First-principles data

| compound | space group | functional | result |
|---|---|---|---|
| K₂MoNa₂O₁₂W₃ | Amm2 | r2SCAN+U | theoretical band-gap energy 0.0 eV |
| Cs2Cu2CrS4 | P42/mcm | DFT-HSE06 | theoretical minimum direct band gap 1.76 eV |
| AgIr₂Y₃ | P4/mmm | DFT-r2SCAN | DOS at the Fermi level 0.52 per eV per atom |
| Ag₂BeGeO₄ | I4̄ | DFT-HSE06 | theoretical band-gap energy 2.2 eV |
| Ag₅La₆Ru | Cmmm | DFT-r2SCAN | bulk modulus K 58 GPa |
| IrSnTa₆ | Pm3̄ | DFT-r2SCAN | Ta–Ta nearest-neighbor distance 2.56 angstrom; shortest Ta–Ir distance 2.90 angstrom; shortest Ta–Sn distance 2.93 angstrom |
| C₁₂H₁₇ClN₄O | P1̄ | r2SCAN+SOC | valence-band spin splitting 0.00 meV; linear-in-k valence-band spin-splitting parameter 0.00 eV Å; spin-splitting energy ΔE (CB) 0.00 meV; conduction band spin splitting parameter α_c 0.00 eV Å |
| In₃La₂ | Fdd2 | DFT-r2SCAN | free-carrier plasma frequency 2.07 eV; v_F,rms 2.44 ×10⁵ m/s; ρ·λ 30.6 ×10⁻¹⁶ Ω m²; ω_p,min 1.51 eV; largest principal plasma frequency 2.34 eV; product of resistivity and electron mean free path along the most favourable axis 25.1 ×10⁻¹⁶ Ω m² |
| Bi5Ti2O12 | C2/m | DFT-r2SCAN | mass per unit volume 8.28 g/cm³ |
| K₂Nd₂PaSe₆ | C2/m | r2SCAN+rVV10 | local magnetic moment on Pa excluding 4f moments 0.96 μ_B |
| MoN₂OSr | Pmc2₁ | DFT-HSE06 | theoretical minimum direct band gap 1.77 eV; theoretical band gap with SOC 1.41 eV |
| GeRh₅Zr₂ | Pbam | DFT-r2SCAN | modulus of elasticity in shear 94.1 GPa; elastic modulus (E) 247 GPa; Poisson ratio 0.31; mass per unit volume 10.5 g/cm³; bulk modulus B 216 GPa; universal anisotropy 0.24 |
| Sr(OH)I | Pnma | DFT-r2SCAN | mean Sr Bader volume 19.3 Å3; mean O Bader volume 17.5 Å3; mean H Bader volume 3.1 Å3; mean I Bader volume 49.4 Å3 |
| BiOSbSr₄ | Cmcm | r2SCAN+rVV10 shifted to the HSE06 gap | zero-frequency electronic refractive index 2.76; high-frequency dielectric constant ε_∞ 7.64; refractive index at 589 nm 3.33; long-wavelength refractive-index anisotropy 0.088; Δn(589 nm) 0.181; direct absorption edge (α = 1 μm⁻¹) 1.65 eV |
| InLa₃Mg₂Pt₃ | Amm2 | DFT-r2SCAN | theoretical band gap with SOC 0.00 eV |
| Rb₃NpO₄(OH)₂·3H₂O | C2/c | DFT-r2SCAN | modulus of elasticity in shear 11.3 GPa; elastic modulus (E) 29.9 GPa; Poisson ratio 0.32; mass per unit volume 4.08 g/cm³; bulk modulus B 26.8 GPa; universal anisotropy 0.74 |